Computed values

Formula & System & Method & Remark & Result \\
\hline
additional O atom in a-W$_4$N & in one cell, at the highest saddle of the easiest endless path, with nearby atoms W 1.93, W 1.95, W 2.16, W 2.19 Å away, without zero-point energy & RPBE on rescaled r2SCAN geometries & not checked against measurements; for H in metallic glasses such barriers are mostly above the measured ones; a learned potential made the glass & activation energy for permeation per atom relative to triplet O$_2$ gas -0.06 eV; energy barrier to diffusion E$_{diff}$ 1.82 eV \\
the gas-phase dissociative ionization e⁻ + MgH(tBu) → MgH + tBu⁺ + 2 e⁻ & - & PBE0-D3(BJ)//ωB97X-D3(BJ) & not checked against measurements & thermochemical onset at 0 K 8.56 eV \\
the reaction CH3NC(CH3)(O)O* → CH3C(O)O* + CH3N* on Cu(111) & - & r2SCAN+rVV10//rev-vdW-DF2 & not checked against measurements & energy change of the surface reaction, each species adsorbed on its own -1.18 eV \\
a-InGaZnO$_4$ (low density, 4.75 g/cc) & Zn atom (bonded to 4 O; 3.86 Å from the defect) at an O vacancy holding one H (charge -1; as H on metal; the missing O was bonded to 2 In and 1 Zn; nearest metals Zn at 1.8 Å, In at 2.3 Å, In at 2.3 Å, Ga at 3.2 Å and Ga at 3.7 Å) & LAK on r2SCAN geometries & such values missed their lab check; a learned potential made the glass; metals trap two of the electrons, and in HSE06 such forms are almost never as stable as charge +1 & electric quadrupole interaction constant C_Q(⁶⁷Zn) -19.1 MHz \\
H$_2$O on Co/Si-terminated CoSi(100) & - & optB88-vdW//rev-vdW-DF2 & the same calculation in rev-vdW-DF2 missed its lab check & adsorbate binding energy (negative = attractive) -0.68 eV \\
tetragonal perovskite BaTiO$_3$ & Al dopant on a Ti site (Al$_\text{Ti}$), dopant-favourable growth limit, (Δμ_Al, Δμ_Ti) = (-7.01, -8.88) eV with respect to the elements & r2SCAN with HSE06 band edges + a polaron self-interaction correction & the perfect host is probably unstable at 0 K; not checked against measurements & E$_{form}$ at the VBM (q = 0) 1.64 eV \\
clean GaAs(001)-c(4×4)β & reaction Zn(CH3)2(g) → ZnCH3* + CH3* (dissociative adsorption) at the two atoms of one dimer (bare As and bare As), the dimer is the middle one of its block, 1.28 nm² cell & RPBE//r2SCAN+rVV10 & not checked against measurements & pre-reaction adsorption energy, negative when bound 0.33 eV \\
the gas-phase reaction Pd(dmae)2 → Pd(dmae) + dmae & dmae: 2-dimethylaminoethoxo & a collision-limit estimate on ωB97M(2)//PBE0-D3(BJ) & not checked against measurements; far from the other functionals & upper-limit estimate of log10(k$_∞$ / s⁻¹) at T = 200 °C -25.0; upper-limit estimate of log10(k$_∞$ / s⁻¹) at T = 300 °C -16.7; upper-limit estimate of log10(k$_∞$ / s⁻¹) at T = 400 °C -10.8 \\
a-InZnO (In:Zn = 1:5) & Zn atom (bonded to 4 O; 3.84 Å from the defect) at interstitial H (charge +1; as a hydroxyl; nearest metals Zn at 2.4 Å, In at 2.8 Å, Zn at 2.8 Å, Zn at 2.8 Å and In at 2.9 Å) & r²SCAN & not checked against measurements; a learned potential made the glass; includes a lasting rearrangement of the glass; without the cell's charged background, about 0.2 eV higher per unit of positive charge; with the core hole its sign may differ & Zn 1s binding energy shift in the initial-state approximation, relative to the Zn mean in the pristine film 0.18 eV; initial-state Zn 1s core-level shift (CLS) from the same atom's binding energy in the pristine structure -0.01 eV \\
amorphous mixed oxide of indium, gallium and zinc in the atomic proportions 1:3:2 & Ga atom (bonded to 4 O; 3.72 Å from the defect) at interstitial H (charge -1; as H on metal; nearest metals Zn at 1.6 Å, Ga at 1.8 Å, Zn at 2.8 Å, Zn at 2.9 Å and Ga at 2.9 Å) & LAK on r2SCAN geometries & such values missed their lab check; a learned potential made the glass; usually not the lowest form at this charge & C_Q (e²qQ/h) of ⁷¹Ga -13.5 MHz \\
Si(110) slab with H atoms on the remaining surface sites & band of the Si-H stretch of SiH bonded to three Si (2 modes per cell) at the reacting site before the step SiH3* → SiH* + H2(g) (at two bonded surface atoms (Si-SiH3 and Si-H)), 1.3 nm² supercell & PBEsol & - & average length of the bonds undergoing the stretching vibration 1.508 Å \\
gas-phase reaction Se(NCO)2 → Se(NCO) + NCO & - & a collision-limit estimate on ωB97M-V//PBE0-D3(BJ) & not checked against measurements & upper-limit estimate of log10(k$_∞$ / s⁻¹) at T = 200 °C -9.2; upper-limit estimate of log10(k$_∞$ / s⁻¹) at T = 300 °C -4.4; upper-limit estimate of log10(k$_∞$ / s⁻¹) at T = 400 °C -1.1 \\